| compound | symmetry | case | method | remark | γ_surf [J/m^2] |
|---|---|---|---|---|---|
| PdPt2LaSi2 (10-10) | #164 | t_film = 10.9 Å | GGA-PBEsol | - | 1.81 |
| AuPt3Sb8 (0001) | #148 | t_film = 3.8 Å | GGA-PBEsol | - | 0.63 |
| Ga2Ag2Mg2Ba (10-11) | #166 | t_film = 11.6 Å | r2SCAN+SOC | doubtful: it includes the strain energy of another functional's geometry | 0.97 |
| Pt3GeBi5 (10-10) | #157 | t_film = 5.7 Å | GGA-PBEsol | - | 0.77 |
| BaCu2In | R-3m | (11-20) surface, 6.7 Å film | HISS+SOC | doubtful: it includes the strain energy of another functional's geometry | 0.80 |
| Al4GaP4As (0 1 0) | #8 | t_film = 5.8 Å | TM | doubtful: it includes the strain energy of another functional's geometry | 1.02 |
| Pt3Cu | R-3m | (10-10) surface, 3.9 Å film | HSE | doubtful: it includes the strain energy of another functional's geometry | 1.86 |
| TaLiO2 (11-20) | #194 | t_film = 7.2 Å | GGA-PBEsol | - | 2.47 |
| AlPdMg2 (11-20) | #194 | t_film = 10.9 Å | r²SCAN | - | 1.23 |
| Zn4CuIr3 (1 0 0) | #139 | t_film = 6.3 Å | HSE | doubtful: it includes the strain energy of another functional's geometry | 1.78 |
| Al2GaN3 (1 0 0) | #119 | t_film = 4.7 Å | r2SCAN+D3(BJ) | - | 2.68 |
| Sn2In3RhLa3 (10-10) | #189 | t_film = 13.3 Å | PET-OMat-S (machine-learned potential) | - | 0.65 |